Calculated properties

CoSi2(111) (bare, Si-Co-Si termination), In atom (in CH3In; bonded to C, and to 3 Si and 3 Co of the surface) of reacted InMe3 (split into CH3In (on Co and Si), CH3 (on Co and Si) and CH3 (on Si)), surface coverage 0.91 nm⁻² by r²SCAN ΔSCF on r²SCAN+rVV10 geometries (remark: its lab check passed, but had no case like this; its calibration, in a metal, may not carry over; other products may be lower) → In 3d5/2 core-level binding energy (CLBE, Fermi-level reference, aligned to one measured peak) 443.92 eV